Simulation summary

GaN (+1.2% uniaxial strain along [1-100]) was studied in PBEsol, where its minimum optical phonon frequency ω_min at the Γ point (imaginary modes negative) equals 137.6 cm-1.
Within PBE, In4P3N (space group P-43m, no. 215) (+1.6% biaxial strain in the (001) plane) is found to have a theoretical band gap of 0.00 eV.
VReS4 (space group P-3m1, no. 164) (+1.5% biaxial strain in the (0001) plane) was studied in LDA, where its DOS within ~0.4 eV of E_F equals 0.785 states/eV per atom and its largest atomic spin magnetic moment equals 0.002 μB.
Within PBE+D3(BJ), 3R-WS2 (space group R3m, no. 160) (+1.2% shear strain between [1-100] and [0001]) is found to have a strain energy of 0.188 meV atom⁻¹ and a stress in shear of 0.291 GPa.
Within PBEsol, BeTeO4 (space group I-4, no. 82) is found to have an ε_s of 5.6.
ordered Cs0.5Rb0.5I (space group P4/mmm, no. 123) was studied in rSCAN, where its theoretical band gap equals 4.16 eV.
Within PBEsol, Al3PAsSb (space group P3m1) is found to have an enthalpy of formation of -0.32 eV/atom.
Within PET-OMat-S (machine-learned potential), BaCd2P2 (space group P-3m1, no. 164) is found to have a minimum optical phonon frequency ω_min at the Γ point (imaginary modes negative) of 65.94 cm-1.